Zn3P2O8 in P-1 (-2.25% uniaxial strain along [010]) was studied in r²SCAN, where its harmonic average of the effective mass of holes over crystal directions equals 1.722 m_0, its E_strain equals 1.341 meV/atom and its uniaxial stress (tension positive) equals -1.656 GPa.
Cd2HfTiO6 in R3, No. 146 was studied in HSE (remark: doubtful), where its harmonic average of the effective mass of holes over crystal directions equals 1.265 m_0.
Within TASK, K2NiF4-type Ca2GeO4 (+0.75% biaxial strain in the (001) plane) is found to have a harmonic average of the effective mass of holes over crystal directions of 1.363 m_0.
Within rVV10, C4H10N4O2 in P-1, No. 2 (at 2 GPa) (remark: doubtful: the cell may not be fully relaxed) is found to have a harmonic average of the effective mass of holes over crystal directions of 7.770 m_0.
CaTl2I4 in C2/m was studied in EV93, where its harmonic average of the effective mass of holes over crystal directions equals 1.833 m_0.
C16H11N3 in P-1 (at 3 GPa) was studied in rVV10, where its harmonic average of the effective mass of holes over crystal directions equals 1.536 m_0.
Cs2KRbS6 in Cm, No. 8 was studied in r²SCAN, where its harmonic average of the effective mass of holes over crystal directions equals 3.286 m_0, its VRH shear modulus G equals 8.33 GPa, its Young's modulus (Voigt–Reuss–Hill average) equals 21.33 GPa, its polycrystalline Poisson's ratio ν (Hill average) equals 0.280 and its longitudinal sound velocity vl (polycrystalline) equals 2.996 km s⁻¹.
Within OFR2, TiCl2 in Fmm2, No. 42 (-0.5% biaxial strain in the (010) plane) (remark: doubtful) is found to have a harmonic average of the effective mass of holes over crystal directions of 0.891 m_0.
Sr3Ca5Ni2S12 in R32, No. 155 (-1.6% biaxial strain in the (11-20) plane) was studied in r²SCAN, where its harmonic average of the effective mass of holes over crystal directions equals 0.674 m_0, its E_strain equals 3.833 meV/atom and its average in-plane stress (tensile positive) equals -1.671 GPa.
C20H10N4O2 in P-1, No. 2 (at 2 GPa) was studied in SG4, where its harmonic average of the effective mass of holes over crystal directions equals 2.632 m_0.
Within rVV10, C10H6S2 in P-1, No. 2 is found to have a harmonic average of the effective mass of holes over crystal directions of 2.612 m_0.
AlInSe3 in R3m was studied in r2SCAN+D3(BJ), where its harmonic average of the effective mass of holes over crystal directions equals 0.558 m_0, its VRH shear modulus G equals 18.61 GPa, its Young's modulus (Voigt–Reuss–Hill average) equals 47.78 GPa, its stiffness matrix element C11 equals 93.42 GPa and its stiffness matrix element C12 equals 39.11 GPa.
Within v2-sregTM, ScAg3As2O8 in C2/m, No. 12 (+2.4% biaxial strain in the (100) plane) (remark: doubtful) is found to have a harmonic average of the effective mass of holes over crystal directions of 3.830 m_0.
C12Cl8N4S2 in C2/m, No. 12 was studied in HSE06+D3(BJ) (remark: doubtful), where its harmonic average of the effective mass of holes over crystal directions equals 4.034 m_0.
Ag3NbSeTe3 in Ima2 (Cm order with 42% unlike pairs) was studied in GGA-PBEsol, where its harmonic average of the effective mass of holes over crystal directions equals 0.436 m_0 and its total-energy difference E − E(ordered R3m) equals 2.769 meV/atom.
GeSe2 in I-42d, No. 122 (at 6 GPa) was studied in r²SCAN, where its harmonic average of the effective mass of holes over crystal directions equals 0.331 m_0.
BiNbO4 in P2/c was studied in r²SCAN, where its harmonic average of the effective mass of holes over crystal directions equals 0.892 m_0.
NaAg2AlF6 in Fm-3m, No. 225 (at 1.5 GPa) was studied in PBEsol+D3(BJ), where its harmonic average of the effective mass of holes over crystal directions equals 3.459 m_0.
Within GGA-PBEsol, SnPtS4 in Imma, No. 74 (on the lattice of SnPtSe4) is found to have a harmonic average of the effective mass of holes over crystal directions of 0.865 m_0.
Within AM05, Mg4CoSTe4 in I-4 is found to have a harmonic average of the effective mass of holes over crystal directions of 1.810 m_0 and a maximum site-projected spin moment of 2.150 Bohr magnetons.
Within vdW-DF, YSeCl in Pmmn, No. 59 (remark: doubtful) is found to have a harmonic average of the effective mass of holes over crystal directions of 0.718 m_0.
Within TM, KBaHgBi in F-43m, No. 216 is found to have a harmonic average of the effective mass of holes over crystal directions of 0.392 m_0.
4H-SiC in P63mc, No. 186 (+3.6% shear strain between [1-100] and [0001]) was studied in DFT-LDA, where its harmonic average of the effective mass of holes over crystal directions equals 0.638 m_0. Measurements on unstrained SiC (4H, P63mc) find a hole mass of 1 m_e (300 K).
Within mTASK, BaZnGe2O6 in R-3, No. 148 (remark: doubtful) is found to have a harmonic average of the effective mass of holes over crystal directions of 2.155 m_0.
Cu2ZnBr2I2 in P1, No. 1 was studied in GGA-PBEsol, where its harmonic average of the effective mass of holes over crystal directions equals 0.623 m_0, its VRH shear modulus G equals 12.20 GPa, its Young's modulus (Voigt–Reuss–Hill average) equals 31.49 GPa, its polycrystalline Poisson's ratio ν (Hill average) equals 0.291 and its longitudinal sound velocity vl (polycrystalline) equals 2.794 km s⁻¹.
LuCuO2 in P63/mmc, No. 194 was studied in GGA-PBEsol, where its harmonic average of the effective mass of holes over crystal directions equals 1.388 m_0, its VRH shear modulus G equals 37.01 GPa, its Young's modulus (Voigt–Reuss–Hill average) equals 101.7 GPa, its stiffness matrix element C11 equals 195.9 GPa and its stiffness matrix element C12 equals 68.22 GPa.
PbAl2ZrO6 in R32 was studied in LAK, where its harmonic average of the effective mass of holes over crystal directions equals 1.429 m_0.
Y2TaNbO8 in P2, No. 3 was studied in OFR2, where its harmonic average of the effective mass of holes over crystal directions equals 1.798 m_0 and its median optical transition energy E_med equals 8.213 eV.
Ar in Im-3m, No. 229 (at 2 GPa) was studied in HSE06+D3 (remark: doubtful), where its harmonic average of the effective mass of holes over crystal directions equals 2.004 m_0.
Cu2ZnCdGa2S6 in P1, No. 1 (+1.2% biaxial strain in the (001) plane) was studied in GGA-PBEsol, where its harmonic average of the effective mass of holes over crystal directions equals 0.301 m_0, its E_strain equals 2.674 meV/atom and its average in-plane stress (tensile positive) equals 1.817 GPa.
Within GLLB-SC, CdHgZn2S4 in I-42m, No. 121 is found to have a harmonic average of the effective mass of holes over crystal directions of 0.348 m_0.
Within r²SCAN, ScHOSe in P21/m, No. 11 is found to have a harmonic average of the effective mass of holes over crystal directions of 0.667 m_0, a VRH shear modulus G of 33.10 GPa, a Young's modulus (Voigt–Reuss–Hill average) of 87.02 GPa, a polycrystalline Poisson's ratio ν (Hill average) of 0.315 and a longitudinal sound velocity vl (polycrystalline) of 5.486 km s⁻¹.